Calculated properties

compound	space group	system	functional	remark	result
NbMo4	I4/m	-	HISS	-	density of states within about 0.2 eV of the Fermi level 0.369 states/eV per atom
RuIrCo4 (010) surface	Amm2	5.2 Å thick layer	DFT (PBEsol)	-	theoretical band gap 0.00 eV
SrPtGa6	P4/mmm	neutral H interstitial defect (H_{i}), relative to the pure elements, supercell of 32 atoms	r2SCAN+D3(BJ)+SOC	doubtful: it includes the strain energy of another functional's geometry	formation energy 0.45 eV
AuAg	Imma	-	MS-B86bl	-	density of states within about 0.4 eV of the Fermi level 0.272 states/eV per atom
Ca2Pd3Ag	R-3m	neutral missing Ag atom (v_{Ag}), supercell size: 24 atoms	LAK	-	density of states within about 0.4 eV of the Fermi level 0.413 states/eV per atom
V10CuAu	C2/m	-	DFT-LDA	-	density of states within about 0.4 eV of the Fermi level 1.106 states/eV per atom
Ba3Zn2Ge4	-	(110) thin film, ≈8-Å-thick layer with the outermost Zn substituted by Mg, indices in the ordered crystal's lattice basis	r2SCAN meta-GGA	-	work function 2.66 eV
HfNbWC3	P3m1	(11-20) surface, 4.7 Å film	HSE06 hybrid DFT	-	work function 3.94 eV